- ordered Ta0.5Nb0.5C (Pmm2), neutral Nb on the Ta site (Nb_Ta), simulation box of 32 atoms: DFT-PBE D(E) averaged from about 0.4 eV below to about 0.4 eV above E_F 0.737 states/eV per atom
- CsCl-type cobalt aluminide: DFT-r2SCAN D(E) averaged from about 0.4 eV below to about 0.4 eV above E_F 0.377 states/eV per atom
- ordered Hf0.25Ti0.75N (R-3m), W-for-Hf substitution (W_Hf), 1 in every 4 substituted: DFT-PBEsol D(E) averaged from about 0.4 eV below to about 0.4 eV above E_F 0.383 states/eV per atom
- ordered W0.25Mo0.75C (P6_3/mmc): PW91 D(E) averaged from about 0.4 eV below to about 0.4 eV above E_F 0.350 states/eV per atom
- O4 Ti1 V1 (Cmmm), neutral missing O atom (Va_O) (next to 1 Ti and 2 V), simulation box of 24 atoms: DFT-PBE D(E) averaged from about 0.4 eV below to about 0.4 eV above E_F 0.416 states/eV per atom, spin polarisation near the Fermi level 80.17 %, total magnetization of the cell 5.999 μB, largest single-site spin moment (m_max) 1.346 μB
- Nb1 O4 Ti1 (P-42_1m): DFT (LDA) D(E) averaged from about 0.4 eV below to about 0.4 eV above E_F 0.514 states/eV per atom
- Pb1 Zn3 (Pm-3m): DFT-PBEsol D(E) averaged from about 0.4 eV below to about 0.4 eV above E_F 0.398 states/eV per atom, G_VRH 6.08 GPa, aggregate Young's modulus Y (VRH) 17.62 GPa, highest zone-center phonon frequency of the computed cell 132.2 cm-1, isotropic Poisson ratio (VRH) 0.450, polycrystalline longitudinal elastic wave velocity v_l 2.729 km s⁻¹
- Hf1 O8 Ti1 V2 (P1): DFT-PBEsol D(E) averaged from about 0.4 eV below to about 0.4 eV above E_F 0.400 states/eV per atom, spin polarisation near the Fermi level 94.84 %, largest single-site spin moment (m_max) 1.065 μB, ΔE_mix vs. Pc HfVO4 and Pc TiVO4 18.39 meV/atom
- La1 Pt4 Zn1 (Cmmm): DFT-PBEsol D(E) averaged from about 0.4 eV below to about 0.4 eV above E_F 0.411 states/eV per atom
- ZrTa4C5 (R-3m), Mn substituting for Zr, 1 in 4: DFT-PBE D(E) averaged from about 0.4 eV below to about 0.4 eV above E_F 0.319 states/eV per atom, spin polarisation near the Fermi level 3.63 %, total magnetization of the cell 2.587 μB, largest single-site spin moment (m_max) 2.502 μB
- C2 Mo1 Nb1 (Pmm2): DFT-r2SCAN D(E) averaged from about 0.4 eV below to about 0.4 eV above E_F 0.570 states/eV per atom
- Hf1 Ta1 Te4 (P-3m1), neutral missing Hf atom (v_Hf), simulation box of 24 atoms: DFT (LDA) D(E) averaged from about 0.4 eV below to about 0.4 eV above E_F 0.629 states/eV per atom
- CaAgGe (P-62m), In substituting for Ag, 11.1% In: DFT (LDA) D(E) averaged from about 0.4 eV below to about 0.4 eV above E_F 0.486 states/eV per atom
- N3 Ta2 Zr1 (P-6m2), Cl-for-N substitution (Cl_N) (site 3 of 4), 5.56% Cl doping: DFT-PBEsol D(E) averaged from about 0.4 eV below to about 0.4 eV above E_F 0.408 states/eV per atom
- Co3 Ge1 Si2 Ti3 (P-62m), As-for-Si substitution (As_Si), 25% As doping: PW91 D(E) averaged from about 0.4 eV below to about 0.4 eV above E_F 0.741 states/eV per atom
- ordered Sn0.375Ge0.625 (Pm), Sb-for-Sn substitution (Sb_Sn) (site 6 of 6), 16.7% Sb doping: DFT (LDA) D(E) averaged from about 0.4 eV below to about 0.4 eV above E_F 0.260 states/eV per atom
- pyrite-type FeTe2 (Pa-3): DFT-PBEsol D(E) averaged from about 0.4 eV below to about 0.4 eV above E_F 0.363 states/eV per atom
- zirconium ditelluride (P-3m1), I-for-Te substitution (I_Te), biaxial ε_∥ = +1% on (0001), 5.56% I: PBE+D3(BJ) D(E) averaged from about 0.4 eV below to about 0.4 eV above E_F 0.357 states/eV per atom
- Hg6ScZr (P-6m2), neutral Sc-on-Hg antisite (site 1 of 2), 24 atoms per supercell: r²SCAN+SOC D(E) averaged from about 0.4 eV below to about 0.4 eV above E_F 0.569 states/eV per atom
- CrVS4 (P-6m2): r²SCAN+rVV10 D(E) averaged from about 0.4 eV below to about 0.4 eV above E_F 0.190 states/eV per atom, spin polarisation near the Fermi level -27.13 %, largest single-site spin moment (m_max) 0.908 μB
- Ti2PtNiSi2 (Pmn21), neutral Pt-on-Ti antisite (11-fold site), 24-atom cell: DFT-r2SCAN D(E) averaged from about 0.4 eV below to about 0.4 eV above E_F 0.546 states/eV per atom
- VRu2Fe (Fm-3m), Mo substituting for V, 1 in 8: DFT-PBEsol D(E) averaged from about 0.4 eV below to about 0.4 eV above E_F 0.962 states/eV per atom, total magnetization of the cell 32.83 μB, largest single-site spin moment (m_max) 2.897 μB
- B1 Co4 Y1 (P6/mmm), La-for-Y substitution (La_Y) (20-fold site), 1 in every 6 substituted: DFT-PBEsol D(E) averaged from about 0.4 eV below to about 0.4 eV above E_F 1.129 states/eV per atom, spin polarisation near the Fermi level -52.13 %, total magnetization of the cell 19.88 μB, largest single-site spin moment (m_max) 1.523 μB
- Sb3 Ti4 (I-43d), Ga-for-Sb substitution (Ga_Sb), 1 in every 12 substituted: DFT-PBEsol D(E) averaged from about 0.4 eV below to about 0.4 eV above E_F 0.872 states/eV per atom